Calculated properties

## CsTaF$_6$ (R$\bar{3}$)
PBEsol results
formation energy from the elements: -3.27 eV per atom

## CaBeZn$_2$S$_4$ (I$\bar{4}$2m)
PET-OMat-S (machine-learned potential) results
formation energy from the elements: -1.10 eV per atom